{"formula": "Zr4BN", "sg": "Imma", "xc": "r2SCAN meta-GGA", "resistivity rise at 300 K [% per K]": 0.40, "resistivity at 77 K [μΩ cm]": 3.8, "resistivity of 8nm wire along best of three axes at 300 K [μΩ cm]": 56, "current weighted mean free path at 300 K [nm]": 9.1, "Drude lifetime at 300 K [fs]": 22, "electronic thermal conductivity by Wiedemann Franz at 300 K [W/(m K)]": 23}
{"formula": "strontium chlorate", "sg": "Fdd2", "case": "conduction-band electrons", "xc": "r²SCAN + spin-orbit coupling", "highest power factor over relaxation time (300 K) [×10¹⁰ W/(m K² s)]": 10, "highest power factor over relaxation time (600 K) [×10¹⁰ W/(m K² s)]": 17, "highest power factor over relaxation time (900 K) [×10¹⁰ W/(m K² s)]": 18}
{"formula": "ZrSi2-type hafnium digermanide", "xc": "r2SCAN meta-GGA", "plasma energy (a) [eV]": 4.4, "plasma energy (b) [eV]": 2.5, "plasma energy (c) [eV]": 4.5}
{"formula": "Gd5As2O10I", "sg": "C2/m", "xc": "r2SCAN meta-GGA", "isochoric specific heat at 298 K [J/(g K)]": 0.303}